Calculated properties

Q: What does PW6B95-D3(BJ)//ωB97X-D3(BJ) give for the product-side complex on the gas-phase ligand-exchange pathway from MoF5 + SiH2Cl2 to MoHF4 + SiHCl2F (2S+1 = 2) (remark: not checked against measurements)?
A: The enthalpy minus the summed enthalpies of the isolated reactants, all at 298 K is -75.5 kJ mol⁻¹.